Simulation summary

AlAgBaH6 (F-43m, No. 216) / DFT (PBEsol) / density of states within about 0.2 eV of the Fermi level: 0.061 states/eV per atom
AlFeLa2O6 (I4/m, No. 87), substitutional zinc impurity at the iron site, on 1 of 4 sublattice sites / HSE06 hybrid DFT (remark: not the ground state) / calculated gap between filled and empty levels: 1.509 eV / net spin moment of the cell: 14 μB / largest spin moment on one atom: 4.137 μB